Crystal & Symmetry & System & Method & Remark & Result & observed \\
\hline
Ba2Sr2Ca3 & P-1 & (100) surface, 7.7 Å film & r2SCAN & - & surface energy 0.5 J/m² & - \\
Tl$_{2}$HgSiSe$_{4}$ (001) surface & I$\bar{4}$2m, no. 121 & 13.4-Å-thick slab & r2SCAN & - & work function 5.6 eV & - \\
Sc$_{3}$Pd$_{2}$Zn & P4/mmm, no. 123 & - & r2SCAN & - & lattice constant a 3.317 Å; lattice constant c 9.826 Å; density 6.343 g/cm³; mean distance to the nearest neighbour 2.854 Å; shortest distance between two atoms 2.848 Å & - \\
Ga$_{4}$BP$_{5}$ (11$\bar{2}$0) surface & R3m, no. 160 & 3.7-Å-thick slab & HISS & - & electron affinity 3.6 eV & - \\
Ni$_{4}$Au$_{2}$Si$_{7}$ (001) surface & C2/m, no. 12 & 14.9-Å-thick slab & HSE06 & - & work function 5.0 eV & - \\
CsSnGaF$_{6}$ & P1, no. 1 & neutral F vacancy (site 4 of 6), supercell of 27 atoms & r2SCAN & - & net spin moment of the cell 1 μB; largest spin moment on one atom 0.240 μB & - \\
Ba$_{3}$Ga$_{2}$ & P4/mbm, no. 127 & neutral Ga vacancy, supercell of 40 atoms & r2SCAN & - & density of states within about 0.4 eV of the Fermi level 1.109 states/eV per atom & - \\
Fr$_{2}$GeAs$_{2}$ & Ibam, no. 72 & - & r2SCAN & - & formation energy -0.5 eV per atom & - \\
MgNiO$_{2}$ & Pmmm, no. 47 & F-for-O substitution (next to 4 Mg and 2 Ni), substituted fraction x = 1/24 & r²SCAN+rVV10 & doubtful & net spin moment of the cell 0.001 μB; largest spin moment on one atom 1.557 μB & - \\
CsAuTe$_{2}$Se & C2/c, no. 15 & neutral Te vacancy, 40-atom host supercell, chemical potentials taken from the elemental phases & r2SCAN & - & formation energy 0.4 eV & - \\
ScCuSnSe$_{2}$Te & Cmcm, no. 63 & - & HSE06 & - & calculated smallest direct gap 1.068 eV & - \\
CdTe & Pbca & - & MACE-MPA-0 (machine-learned potential) & - & formation energy -0.5 eV per atom & CdTe (F-43m): formation enthalpy = -92.5 kJ/mol (single crystal, 298 K) \\
LaBiO$_{2}$Se (010) surface & P2$_{1}$/m, no. 11 & 4.1-Å-thick slab & HSE06 & - & mean distance to the nearest neighbour 2.303 Å; distance between the film's outermost nuclei 2.107 Å; shortest distance between two atoms 2.093 Å & - \\
ScZrRuIr & F-43m & (110) surface, 11.4 Å film & optB88-vdW & - & work function 4.4 eV & - \\
Na3Cu2SbO6 & C2/m & Ag substituting for Cu, 1 in 6 & HSE12s & not the ground state & calculated widest gap near the Fermi level 2.672 eV; calculated gap between filled and empty levels 2.672 eV; net spin moment of the cell 4 μB; largest spin moment on one atom 0.817 μB & - \\
HgHI & P1, no. 1 & - & r²SCAN+D3(BJ) & - & mean electron effective mass 0.43 electron masses & - \\
AgAl & Fd-3m & - & HISS & - & density of states within about 0.2 eV of the Fermi level 0.241 states/eV per atom & - \\
Ge3O4 & Pbam & (010) surface, 8.4 Å film & LDA & - & electron affinity 4.1 eV & - \\
LaPdGaAl$_{2}$ (010) surface & Imm2, no. 44 & 8.7-Å-thick slab & PET-MAD-S 1.6 (machine-learned potential) & - & surface energy 1.2 J/m² & - \\
Zr$_{4}$NbPd$_{3}$ (110) surface & P4/mmm, no. 123 & 9.6-Å-thick slab & r2SCAN & - & surface energy 1.6 J/m² & - \\
Pb$_{4}$SnSeTe$_{4}$ (110) surface & I4mm, no. 107 & 12.7-Å-thick slab & HSE06 & - & electron affinity 3.4 eV & - \\
FeAuSb4 & P2/m & (110) surface, 12.5 Å film & r2SCAN & - & work function 4.7 eV & - \\
NaAgO & Cmme, no. 67 & - & r2SCAN & - & calculated widest gap near the Fermi level 1.212 eV; calculated gap between filled and empty levels 1.212 eV & - \\
Zr2CrZn & P4/mmm & (110) surface, 11.5 Å film & PBEsol & - & work function 4.2 eV & - \\